Calculated properties

PW6B95-D3(BJ)//ωB97X-D3(BJ) predicts that the metathesis reaction SiHCl3 + TiCl4 → SiCl4 + TiHCl3 in the gas phase (remark: not checked against measurements) has a reaction enthalpy ΔHr (298 K) of 86.9 kJ/mol. optB88-vdW//rev-vdW-DF2 predicts that scission of surface-bound SiF2CH3 into surface-bound CH3 and SiF2 on the Co/Si termination of CoSi(100) (remark: the same calculation in rev-vdW-DF2 missed its lab check) has a barrier height from the adsorbed reactant to the transition state of 0.84 eV. r2SCAN+rVV10 on rescaled rev-vdW-DF2 geometries predicts that subsurface O_i in Mo3Si(110) (Si termination) (the most weakly bound atom of an adsorbed layer of 4.4 O atoms/nm² (3 per cell), with the others left on the surface, most stable site 2.15 to 4.3 Å deep) (remark: the same calculation in rev-vdW-DF2 missed its lab check on pure metals) has an E_rel with respect to O_ads of 3.45 eV. r2SCAN+rVV10 gives one Ru atom on free-standing pristine monolayer h-BN (at the transition state for passing through) (remark: the top is a crossing of two electronic states) an E_def(sheet) of 11.01 eV. DD-r2SCAN predicts that a Ru_Ge center in rutile GeO2 (space group #136) (in its lowest form at each charge) (remark: not checked against measurements) has a defect relaxation volume for q = 0 of 4.2 Å^3. rev-vdW-DF2//r2SCAN+rVV10 predicts that the reaction O-SiH2I* + OH → O-SiH2(OH)* + I (ligand's substitution by a radical; following O-H* + SiH2I2 → O-SiH2I* + HI; the grafted Si is bonded to one O of the surface) on α-cristobalite SiO2(101) with 4.9 single silanols per nm² (1.63 nm² cell) (remark: not checked against measurements; no saddle was found) has an overall energy barrier including desorption (largest rise from any state to a later one) of 0.23 eV. r2SCAN with HSE06 band edges gives a Cu_i center in rutile MgF2 (space group #136) (in the growth that favours it most, with chemical potentials relative to the elements of 0 eV for Cu) (remark: a lower state may be missing; not checked against measurements) a ΔEf(q = +1) with the Fermi energy at the VBM of -1.49 eV, a ΔEf(q = 0) with the Fermi energy at the VBM of 6.22 eV, a ΔEf(q = -1) with the Fermi energy at the VBM of 13.97 eV and a formation energy for EF in the middle of the band gap of 3.24 eV. r2SCAN-D4//ωB97X-D3(BJ) predicts that ion-pair production in the gas phase (e + PH2(NH2) → PH2⁺ + NH2⁻ + e) (remark: not checked against measurements) has a thermochemical onset at 0 K of 12.58 eV. PBEsol predicts that P at the Mo(110)/bcc Ta(110) coincidence interface (one solute atom per 0.63 nm², matched at 9:8 surface cells, rotated by 19.5°, Ta strained by 1.1% and 1.1%) (remark: not checked against measurements; an idealized interface, with no sites tried inside the Ta; an atom of the conductor has entered the other material) has an E_seg at the most favorable segregation site, relative to a substitutional site in bulk Mo (negative if bound) of -1.71 eV. PBE0-D3(BJ)//ωB97X-D3(BJ) gives gaseous ZrCl2Br2 (name: dibromodichlorozirconium) a VIE of 10.69 eV. r²SCAN predicts that migration of the Si interstitial in wurtzite ZnO (path: the lowest for long-range travel within one plane, charge +4) (remark: not checked against measurements) has a migration energy ΔEm of 2.55 eV. transition-state theory on optB88-vdW//r2SCAN+rVV10 gives phenol adsorbed on bare Mo(110) surface (1.12 nm² cell, gas at 10 Pa) (remark: not checked against measurements) a lg θeq for molecular adsorption at 250 °C, with no reactions considered of 0.0. optB88-vdW//rev-vdW-DF2 predicts that the reaction 2 Mo(s) + NH3(g) → Mo2N(s) + 3/2 H2(g) (remark: not checked against measurements) has a reaction energy (electronic) of -0.35 eV, a Gibbs reaction energy at 200 °C, all gases at 1 bar each of -0.84 eV, a Gibbs reaction energy at 300 °C, all gases at 1 bar each of -0.88 eV and a Gibbs reaction energy at 400 °C, all gases at 1 bar each of -0.92 eV. rev-vdW-DF2//r2SCAN+rVV10 predicts that the reaction [C5H7O2]* + MoCl5 → Cl* + [C5H7O2]MoCl4* at a full inhibitor layer of acetylacetone (enol) (bound by Hacac → C5H7O2* + ½ H2; 3.4 per nm²) on clean TiN(100) (1.78 nm² cell) (remark: not checked against measurements; from a constrained structure, not a true saddle; the adsorbed precursor is ionized, so this holds only at about one per cell) has an activation barrier relative to the adsorbed state of 2.41 eV. r²SCAN gives a Pd_Hf center in monoclinic HfO2 (net spin 1 μB at charge +1 and 0 μB at charge 0) (remark: one charge would lose its carrier to a band; the host also self-traps holes; from an extrapolated curve; such barriers missed their lab check, and real ones can be far lower) a classical h⁺ capture barrier (CCD curve crossing, q_initial = 0) of 0.19 eV and a hole capture barrier from Marcus theory (initial charge state 0) of 0.21 eV. r2SCAN+rVV10 gives the reaction InCl3(g) → InCl2* + Cl* (dissociative adsorption) at the two atoms of one dimer (bare Si and bare Si) on otherwise hydrogen-covered, 2×1-reconstructed (001) surface of silicon (2.36 nm² cell) (remark: not checked against measurements) an energy change on forming the product from the separated reactants of -3.11 eV.